formula  case  functional  remark  segregation energy ΔE_seg from a bulk Ag substitutional site (negative if bound) [eV]
Ni segregated at the Σ9 (221)[1-10] symmetric tilt grain boundary in fcc Ag  lowest-energy interstitial site, one solute atom per 0.76 nm²  DFT (r2SCAN)  this method missed its lab check  0.13